DFT results

Within HSE06, a (11-20)-oriented surface of ordered YAs0.5Sb0.5 (space group P63/mmc) (8.3 Å film) (remark: doubtful: it includes the strain energy of another functional's geometry) is found to have a surface energy of 1.1 J/m².
Within r²SCAN, a (110)-oriented surface of CuInPdTi (space group F-43m) (4.4 Å film) is found to have a surface energy of 1.4 J/m².
The (10-10) surface of Ru5Co (space group R32) (4.0 Å film) was studied in GGA-PBEsol, where its surface energy equals 3.5 J/m².
The (100) surface of Cs2NbCl4I2 (space group I4/mmm) (3.9 Å film) was studied in PET-OMat-S (machine-learned potential), where its surface energy equals 0.1 J/m².
A (10-10)-oriented surface of IrScSn (space group P-62m) (13.0 Å film) was studied in HSE06 (remark: doubtful: it includes the strain energy of another functional's geometry), where its surface energy equals 1.7 J/m².
Within GGA-PBEsol, a (100)-oriented surface of Ag2Al4Ni (space group I4mm) (7.1 Å film) (remark: doubtful: the cells may differ in a second way, such as a distortion that only some of them made, so their differences needn't come from the stated change) is found to have a surface energy of 1.3 J/m².
A (001)-oriented surface of AsMgPd2 (space group Cmcm) (3.6 Å film) was studied in r²SCAN, where its surface energy equals 1.3 J/m².
A (10-10)-oriented surface of HfInIr (space group P-62m) (15.5 Å film) was studied in vdW-DF3-opt1 (remark: doubtful: it includes the strain energy of another functional's geometry), where its surface energy equals 2.0 J/m².
Within r²SCAN, a (10-11)-oriented surface of AlZn4 (space group R-3m) (9.6 Å film) is found to have a surface energy of 0.8 J/m².
Within PET-OMAD-S (machine-learned potential), a (110)-oriented surface of cadmium silicon diphosphide (space group I-42d) (14.0 Å film) is found to have a surface energy of 0.8 J/m².
A (110)-oriented surface of BiLa2Te (space group I41/amd) (9.2 Å film) was studied in WC (remark: doubtful: it includes the strain energy of another functional's geometry), where its surface energy equals 0.9 J/m².
Within PET-OMAD-S (machine-learned potential), a (100)-oriented surface of ordered Mg0.4Cd0.6Te (space group C2) (10.2 Å film) is found to have a surface energy of 0.5 J/m².
Within r2SCAN+SOC, a (001)-oriented surface of Mo8TaTi3 (space group Immm) (4.8 Å film) (remark: doubtful: it includes the strain energy of another functional's geometry) is found to have a surface energy of 3.8 J/m².
The (110) surface of Hf2CN (space group P4/nmm) (9.1 Å film) was studied in mBEEF (remark: doubtful: it includes the strain energy of another functional's geometry), where its surface energy equals 1.5 J/m².
A (0001)-oriented surface of In3Rh2 (space group P-3m1) (21.9 Å film) was studied in HSE06 (remark: doubtful: it includes the strain energy of another functional's geometry), where its surface energy equals 1.0 J/m².
Within PBEsol+U, a (010)-oriented surface of Li2Na2NpO5 (space group Cm) (9.0 Å film) (remark: doubtful: it includes the strain energy of another functional's geometry) is found to have a surface energy of 0.5 J/m².
Within GGA-PBEsol, a (010)-oriented surface of As2In2ORb2 (space group C2/m) (8.6 Å film) is found to have a surface energy of 0.5 J/m².
Within HSE06, a (100)-oriented surface of AgIn8 (space group I4/mmm) (4.9 Å film) (remark: doubtful: it includes the strain energy of another functional's geometry) is found to have a surface energy of 0.5 J/m².
Within GGA-PBEsol, a (110)-oriented surface of Fe4Hf5Mn (space group P4/mmm) (6.6 Å film) is found to have a surface energy of 2.5 J/m².
Within r²SCAN, a (100)-oriented surface of Au3V (space group P4/nmm) (4.7 Å film) is found to have a surface energy of 1.2 J/m².
A (100)-oriented surface of AgNi2Sn (space group Ama2) (6.6 Å film) was studied in r²SCAN, where its surface energy equals 1.0 J/m².
A (010)-oriented surface of ordered Cd0.6Zn0.4Se0.4Te0.6 (space group Imm2) (8.7 Å film) was studied in HISS (remark: doubtful: it includes the strain energy of another functional's geometry), where its surface energy equals 0.3 J/m².
A (100)-oriented surface of ClNiO3Sr2 (space group P4/nmm) (5.7 Å film) was studied in HISS (remark: doubtful: it includes the strain energy of another functional's geometry), where its surface energy equals 0.9 J/m².
Within r²SCAN, a (0001)-oriented surface of Cs2I6Th (space group P-3m1) (20.5 Å film) is found to have a surface energy of 0.0 J/m².